First-principles data

## cubic AlPtTa [F-43m], neutral Al-site vacancy, 24-atom cell
r2SCAN meta-GGA results
remark: doubtful
net spin moment of the cell: 0.183 μB
largest spin moment on one atom: 0.029 μB

## AgZn4In [F-43m], Cd substituting for Zn, 1 in 16
HSE06 hybrid DFT results
remark: doubtful
density of states within about 0.4 eV of the Fermi level: 0.229 states/eV per atom